DFT results

- scandium zirconium carbide (ScZr2C3) [I4/mmm, #139], (001) facet, 20.8 Å film: GGA-PBEsol density of states within about 0.2 eV of the Fermi level 0.396 states/eV per atom
- Cd2SSe [R3m, #160], (11-20) facet, 8.6 Å film: r2SCAN+rVV10 (remark: doubtful: it includes the strain energy of another functional's geometry) surface energy 0.5 J/m2